First-principles data

crystal  space group  theory  energy of formation [eV/atom]
Na2Li2ZrSO3  Cm  MACE-MPA-0+D3(BJ) (machine-learned potential)  -2.20